Computed values

r2SCAN meta-GGA run on CsMnCl3 (Pm-3m) finished: magnetic moment = 0.00 μB/atom
r2SCAN meta-GGA run on Ni2Co7 (Immm), (100)-plane biaxial strain: +2%, cell clamped out of plane finished: magnetic moment = 1.61 μB/atom
r2SCAN+rVV10 run on V2Re2S3Te5 (P3m1) (remark: doubtful) finished: magnetic moment = 0.24 μB/atom
rev-vdW-DF2 run on VS2 (P-3m1), lattice parameters set to SeS2 values finished: magnetic moment = 0.34 μB/atom
DFT (PBEsol) run on Fe3Pt2PdNi6 (Pmm2), at 7.5 GPa finished: magnetic moment = 1.13 μB/atom
r2SCAN meta-GGA run on Sc3TiO (Pm-3m), lattice parameters set to Sc3SnO values finished: magnetic moment = 0.64 μB/atom
DFT (PBEsol) run on CoAu2CuBi2 (C2/m) finished: magnetic moment = 0.00 μB/atom
DFT-LDA run on C14H16Cu2N8S4 (P-1), pressurized to 1 GPa finished: magnetic moment = 0.05 μB/atom
DFT (PBEsol) run on InCuFe2Se4 (I-42m) finished: magnetic moment = 0.00 μB/atom
r2SCAN+rVV10 run on CrFCl2 (Immm) finished: magnetic moment = 0.75 μB/atom
MS1 run on YMnCuSb2 (I-4m2) (remark: not the ground state) finished: magnetic moment = 0.72 μB/atom
HSE06 hybrid DFT run on SrMnSb2 (P4/nmm), (001)-plane biaxial strain: +1.5% finished: magnetic moment = 0.00 μB/atom
optB88-vdW run on Hf3Cr2In3 (Immm), ferromagnetic order finished: magnetic moment = 0.53 μB/atom
r2SCAN meta-GGA run on VAl8 (I4/mmm) finished: magnetic moment = 0.19 μB/atom
LDA+SOC run on Cd3MnS3Se (P4/mmm) (remark: not the ground state) finished: magnetic moment = 0.61 μB/atom
DFT-LDA run on Y6FeO12 (R-3) finished: magnetic moment = 0.18 μB/atom